Simulation summary

InGaZnO4 (amorphous, bare surface), F atom (bonded to 2 Zn of the surface) of reacted ClF3 (split into ClF2 (on In and O) and F (on Zn)), coverage 0.86 per nm² by HSE06 ΔSCF on r2SCAN+rVV10 geometries (remark: not checked against measurements; one small patch, and a learned potential made the glass; other products may be lower) → core-level F 1s binding-energy shift (relative to F bonded to Cl in gaseous ClF3, the mean over its unlike such atoms) -3.36 eV
aqueous cleavage of the Si-O bond of Si(OH)2-O in the ring Si(OH)2O(SiH2O)4 (a cluster model of SiO2) by HF2⁻, 3 further explicit waters, etchant at 1 mol/L, associative path by PBE0-D3(BJ)/SMD//B3LYP-D4 (remark: this method missed its lab check) → Gibbs energy barrier at 25 °C (largest rise from the reactants or any minimum reached first) 52.3 kJ/mol, log10 of the Eyring rate per bond in s⁻¹ (25 °C, 1 mol/L of etchant) 3.6
methylated amorphous SiO2 with 2.8 Si-CH3/nm² and 1.4 OH/nm² (model of SiOCH), H2 adsorbed on a full inhibitor layer of pivalic acid (bound by tBuCOOH + OH* → C5H9O2* + H2O; 0.7 per nm²), 1.45 nm² cell by transition-state theory on rev-vdW-DF2//r2SCAN+rVV10 (remark: r2SCAN+rVV10 missed its lab check on layers' densities and losses; one patch of a glass that a learned potential made; the slab may have a lower form) → Arrhenius activation energy of molecular desorption (250 °C) 0.02 eV, log10 of the rate constant of molecular desorption in s⁻¹ (150 °C) 11.8, log10 of the rate constant of molecular desorption in s⁻¹ (250 °C) 11.8, log10 of the rate constant of molecular desorption in s⁻¹ (350 °C) 11.8, log10 of the rate constant of molecular desorption in s⁻¹ (450 °C) 11.8
amorphous In-Ga oxide (In:Ga = 1:1), O atom (neighbours Ga at 1.82 Å (which has 4 O), In at 2.03 Å (6 O), In at 2.16 Å (6 O)), defect-free, quenched sample 4, 1 eV broadening, energy scale calibrated to ZnO's measured peak by LAK with a full core hole on r2SCAN geometries (remark: not checked against measurements; a learned potential made the glass) → peak cross-section of the O K-edge absorption (1st of 4 peaks) 0.89 Mb, peak cross-section of the O K-edge absorption (2nd of 4 peaks) 0.80 Mb, peak cross-section of the O K-edge absorption (3rd of 4 peaks) 0.65 Mb, peak cross-section of the O K-edge absorption (4th of 4 peaks) 0.31 Mb
gas-phase dissociation ZnMe(NC4H8)⁺ → Zn(NC4H8) + CH3⁺, ligand: pyrrolidino by ωB97M-V//ωB97X-D3(BJ) (remark: not checked against measurements) → dissociation energy at 0 K 5.95 eV
ordered Si0.5Ge0.5 (space group No. 216), struck Ge lattice atom, bonded to 4 Si, 144-atom cell at 0 K, kicked about 3° off [111], 68° from pointing at a bonded neighbour, on a line that passes 2.1 Å from the Si atom 4.1 Å ahead by r2SCAN molecular dynamics (remark: not checked against measurements; from the kinematics of one head-on collision with a free atom) → minimum Xe ion energy to give the threshold recoil (for any lasting damage) 13.6 eV, minimum electron energy to give the threshold recoil (for any lasting damage) 316 keV
monoclinic HfO2, nitrogen dopant on an oxygen site complexed with a silicon dopant on a hafnium site, in its lowest form at each charge by DD-r2SCAN (remark: not checked against measurements) → lowest principal value of the elastic dipole (positive if it expands the crystal) (charge -1, Fermi level at the valence band top) -3.9 eV, middle principal value of the elastic dipole (positive if it expands the crystal) (charge -1, Fermi level at the valence band top) 3.4 eV, highest principal value of the elastic dipole (positive if it expands the crystal) (charge -1, Fermi level at the valence band top) 10.6 eV
single Ru adatom on Cu(100) with Pb in a quarter of its top layer by r2SCAN+rVV10 (remark: not checked against measurements; the adatom is metastable, as it's lower once it enters or rearranges the surface; it may sink or react before it hops; the added element's arrangement is assumed) → hopping diffusion barrier in the easiest direction 0.595 eV, barrier for exchange with a surface atom 0.267 eV
pristine NiSi(010) in the Pnma setting with b as the smallest lattice parameter, F atom (bonded to Mo; 4.3 Å above the adsorbate-free surface's top heavy atom; one of 2 alike) of intact adsorbed MoF6, coverage 0.89 per nm² by r2SCAN ΔSCF on r2SCAN+rVV10 geometries (remark: its lab check passed, but had no case like this; the thin slab distorts; the surface is metastable, as it has a lower form; partly dissociated, with a bond stretched by over 18%; at best metastable, as a reacted form is lower; a charge-transfer final state, so the main line may lie higher) → core-level F 1s binding energy (from the Fermi level, calibrated to one measured line) 683.84 eV
4H-SiC (space group P63mc), Cr on Si's site, 4H polytype, charge 0, spin 1, on the quasi-cubic site of Si, about C3v symmetry, nucleus: C with 4 Si at 1.89 to 1.90 Å, 3.11 Å from the atom with the most spin by r2SCAN on HSE06 geometries (remark: in a test radical the isotropic part was over 25% off the all-electron value) → isotropic ¹³C hyperfine coupling a -1.04 MHz, axial ¹³C hyperfine coupling b (A∥ = a + 2b) 0.85 MHz
Si(100)-(2×1), with one NH2 and one H on each dimer, and every NH2 on the same side of the row, band of the antisymmetric N-H stretch of NH2 bonded to Si (one mode per cell) at the reacting site after the step N-H* + SiMe3(NMe2) → N-SiMe3* + HNMe2, 1.2 nm² cell by PBEsol (remark: the product may have lower forms) → mean length of the stretching bonds 1.025 Å
F⁻-induced Si–O bond scission in the SiO2 model cluster SiF3-OSi(OSiH3)3 in water, 3 further explicit waters, etchant at 1 mol/L, associative path by ωB97M-V/SMD//B3LYP-D4 (remark: this method missed its lab check) → Gibbs energy of the reactant complex relative to the separated reactants (25 °C) 28.5 kJ/mol, Gibbs energy of the first intermediate relative to the separated reactants (adduct, 25 °C) -40.1 kJ/mol, Gibbs energy of the second transition state relative to the separated reactants (Si-O forms, 25 °C) -24.2 kJ/mol, Gibbs energy of the second intermediate relative to the separated reactants (adduct, 25 °C) -43.8 kJ/mol, Gibbs energy of the third transition state relative to the separated reactants (3 H transfers, 25 °C) -3.7 kJ/mol, Gibbs energy of the third intermediate relative to the separated reactants (adduct, 25 °C) -15.5 kJ/mol
AlN (wurtzite), Zn content 8.33% and Hf content 8.33% of cation sites, stress-free, one quasi-random Al40Zn4Hf4N48 cell by PBEsol (remark: the same calculation in r2SCAN+rVV10 missed its lab check) → optical permittivity perpendicular to c 5.02, optical permittivity along c 5.36
gaseous Rh(CO)3⁺, singlet, cation of: tricarbonylrhodium by ωB97X-D3(BJ) → Hirshfeld charge on the Rh atom 0.45 e, least positive Hirshfeld charge on one carbonyl ligand 0.16 e, most positive Hirshfeld charge on one carbonyl ligand 0.20 e
clean W(110), reaction MoO2Cl2 → MoO2Cl* + Cl* at a full inhibitor layer of acetic acid (bound by AcOH → C2H3O2* + ½ H2; 7.4 per nm²), 1.48 nm² cell by r2SCAN+rVV10 (remark: not checked against measurements; from a constrained structure, not a true saddle; the adsorbed precursor is ionized, so this holds only at about one per cell; the inhibitors move aside, over an unknown barrier) → activation barrier (from the adsorbed state) 1.58 eV
Si2H6(a) → SiH3SiH2(a) + H(a) step on the C49-TiSi2(021) slab terminated by Si (bulk cell with a < c < b) by RPBE//rev-vdW-DF2 (remark: the reactant is unbound in this method, so this means little) → activation barrier from the adsorbed reactant 0.13 eV
amorphous In-Ga-Zn oxide (In:Ga:Zn = 2:1:1), Zn atom (bonded to 4 O; 3.83 Å from the defect) at interstitial H (charge +1; as a hydroxyl; nearest metals Ga at 2.5 Å, Zn at 2.6 Å, In at 2.7 Å, Zn at 2.8 Å and In at 3.0 Å) by LAK on r2SCAN geometries (remark: such values missed their lab check; a learned potential made the glass; includes a lasting rearrangement of the glass) → quadrupole coupling C_Q of ⁶⁷Zn -15.2 MHz
gaseous HfF4(NH3), name: amminetetrafluorohafnium by r2SCAN-D4//ωB97X-D3(BJ) (remark: not checked against measurements) → vertical ionization energy 12.03 eV, adiabatic ionization energy (the cation is in loosely held pieces) 10.32 eV
reaction Mo((CH3)3CN)2(N(CH3)2)2* → Mo((CH3)3CN)2(N(CH3)2)* + N(CH3)2* on Mo(110) precovered with 1.1 (CH3)3CN per nm², 1.75 nm² cell by rev-vdW-DF2 (remark: this method missed its lab check on clean surfaces' barriers; the barrier may be far too high, as the top wasn't joined to the reactant; no saddle, as the path falls straight to the products) → energy of the proposed path's top relative to the gas-phase reactant -3.86 eV
amorphous 1:2:1 indium-gallium-zinc oxide, Ga atom (bonded to 4 O; 4.00 Å from the defect) at an O vacancy holding two H (charge +2; as one H on metal and a hydroxyl; the missing O was bonded to 1 Ga and 3 Zn; nearest metals Zn at 1.8 Å, Zn at 1.9 Å, Zn at 2.1 Å, Ga at 2.4 Å and In at 3.4 Å) by r²SCAN (remark: not checked against measurements; a learned potential made the glass; without the cell's charged background, about 0.2 eV higher per unit of positive charge; with the core hole its sign may differ) → initial-state Ga 1s binding-energy shift (relative to its element's mean in the defect-free film) 0.15 eV, initial-state Ga 1s binding-energy shift (relative to the same atom without the defect) -0.02 eV
isolated MgO(100) slab of 8 cation planes built from the B1 (Fm-3m) phase, at -2% biaxial strain, bare by r2SCAN+rVV10 (remark: not checked against measurements) → spacing between cation layers 1 and 2 (counted from the surface, mean of both faces) 2.099 Å, spacing between cation layers 2 and 3 (counted from the surface, mean of both faces) 2.123 Å, spacing between cation layers 3 and 4 (counted from the surface, mean of both faces) 2.116 Å, spacing between cation layers 4 and 5 (counted from the surface, mean of both faces) 2.119 Å
gaseous Si(NCO)3, name: tris(isocyanato)silicon by ωB97M-V//ωB97X-D3(BJ) → Si 3p share of the extra electron's orbital in the relaxed anion 37 %, Si 3s share of the extra electron's orbital in the relaxed anion 32 %, N 2p share of the extra electron's orbital in the relaxed anion 13 %, O 2p share of the extra electron's orbital in the relaxed anion 8 %, C 2p share of the extra electron's orbital in the relaxed anion 5 %, root-mean-square radius of the extra electron's orbital in the relaxed anion 2.0 Å
the aqueous equilibrium [Cu(H2O)4]⁺ + H2NSO3⁻ ⇌ [Cu(H2NSO3)(H2O)3] + H2O, ligand, in any protonation state: sulfamate by PBE0-D3(BJ)/SMD//B3LYP-D4 with 12 explicit outer waters (remark: the same calculation in ωB97M-V/SMD missed its lab check; the method's mean absolute error on like measurements is 2.2 log units) → log10 of the binding constant at 25 °C 3.4
Ru(0001), with a full layer of H in fcc hollows, C atom (in C6H12; bonded to H and 2 C, and to Ru of the surface; C-C 1.49 to 1.54 Å, C-surface Ru 2.17 Å) of reacted 3-hexyne (turned into C6H11 (with H from the slab, on H and Ru)), coverage 0.99 per nm² by RPBE ΔSCF on r2SCAN+rVV10 geometries (remark: its lab check passed, but had no case like this; other products may be lower) → core-level C 1s binding energy (from the Fermi level, calibrated to one measured line) 283.62 eV